First-principles data

With HISS, we obtain for Co4 Ta5 W1 (P4/mmm, No. 123) (at a pressure of 3 GPa) a theoretical electronic band gap of 0.00 eV.
Calculations on Pb3 S4 Zn1 (P4/mmm, No. 123) with HSE06 hybrid DFT yield a theoretical electronic band gap of 0.79 eV.
Calculations on Al2 Ga1 In1 N4 (P3m1, No. 156) with HSE06 hybrid DFT yield a theoretical electronic band gap of 2.35 eV.
With HSE06 hybrid DFT, we obtain for Mo1 N2 Ta1 (Pmma, No. 51) a theoretical electronic band gap of 0.00 eV.